* wurtzite ZnS containing 25 at.% magnesium relative to total cations, fully relaxed, single Zn36Mg12S48 SQS, single domain: r2SCAN meta-GGA (remark: not checked against measurements) stress-form piezoelectric constant (e33) 0.29 C/m2, stress-form piezoelectric constant (e31) -0.18 C/m2, stress-form piezoelectric constant (e15) -0.14 C/m2, effective piezoelectric stress coefficient e31,f of a clamped film -0.28 C/m2
* polar o-ZrO2 with 3.12% of the cations replaced by Zn and 1.56% of the O sites left vacant as compensation, biaxially strained (+2%) (001) film, one Zr31ZnO63 special quasi-random supercell, monodomain state, direction 1 the long axis and direction 3 the polar axis, with P measured from fluorite: DFT (PBEsol) (remark: not checked against measurements) stress-form piezoelectric constant (e33) -1.98 C/m2, stress-form piezoelectric constant (e31) -2.75 C/m2, stress-form piezoelectric constant (e32) -2.09 C/m2, stress-form piezoelectric constant (e15) -0.51 C/m2, stress-form piezoelectric constant (e24) 0.59 C/m2
* polar orthorhombic (Pca21) ZrO2 with Eu on 12.5% of the cation sites and compensating vacancies on 3.12% of the O sites, stress-free, one quasi-random Zr28Eu4O62 cell, single domain, axis 1 the long one and 3 along the polarization as counted from fluorite: HSE06 hybrid DFT (remark: not checked against measurements; a more distorted form of the stress-free polar phase is lower; functionals disagree widely) stress-form piezoelectric constant (e33) -0.80 C/m2
* polar o-HfO2 with 6.25% of the cations replaced by Lu and 1.56% of the O sites left vacant as compensation, biaxially strained (+2%) (001) film, one Hf30Lu2O63 special quasi-random supercell, monodomain state, direction 1 the long axis and direction 3 the polar axis, with P measured from fluorite: DFT-LDA (remark: not checked against measurements) stress-form piezoelectric constant (e33) -1.86 C/m2, stress-form piezoelectric constant (e31) -1.98 C/m2, stress-form piezoelectric constant (e32) -1.46 C/m2, stress-form piezoelectric constant (e15) -0.38 C/m2, stress-form piezoelectric constant (e24) 0.52 C/m2
* wurtzite GaN co-doped with Sr (8.33% of cation sites) and Hf (8.33% of cation sites), fully relaxed, single Ga40Sr4Hf4N48 SQS, single domain: HSE06 hybrid DFT (remark: not checked against measurements) stress-form piezoelectric constant (e33) 0.90 C/m2, stress-form piezoelectric constant (e31) -0.40 C/m2, stress-form piezoelectric constant (e15) -0.31 C/m2, effective piezoelectric stress coefficient e31,f of a clamped film -0.71 C/m2
* wurtzite GaN co-doped with Sr (8.33% of cation sites) and Zr (8.33% of cation sites), fully relaxed, single Ga40Sr4Zr4N48 SQS, single domain: DFT (PBEsol) (remark: not checked against measurements) stress-form piezoelectric constant (e33) 0.92 C/m2, stress-form piezoelectric constant (e31) -0.43 C/m2, stress-form piezoelectric constant (e15) -0.32 C/m2, effective piezoelectric stress coefficient e31,f of a clamped film -0.76 C/m2
* polar orthorhombic HfO2 (space group Pca2_1) with 6.25% of the cations replaced by Sc and 3.12% of the anions replaced by H, zero stress, single Hf30Sc2O62H2 SQS, single domain, axis 1 ∥ long axis, axis 3 ∥ P (fluorite reference): HSE06 hybrid DFT (remark: not checked against measurements) stress-form piezoelectric constant (e33) -1.16 C/m2, stress-form piezoelectric constant (e31) -1.74 C/m2, stress-form piezoelectric constant (e32) -1.36 C/m2, stress-form piezoelectric constant (e15) -0.30 C/m2, stress-form piezoelectric constant (e24) 0.46 C/m2
* wurtzite ZnO with Zr on 4.17% of the cation sites and compensating vacancies on 4.17% of the cation sites, stress-free, one quasi-random Zn44Zr2O48 cell, single domain: r2SCAN+rVV10 (remark: not checked against measurements) stress-form piezoelectric constant (e33) 1.27 C/m2, stress-form piezoelectric constant (e31) -0.62 C/m2, stress-form piezoelectric constant (e15) -0.50 C/m2, effective piezoelectric stress coefficient e31,f of a clamped film -1.40 C/m2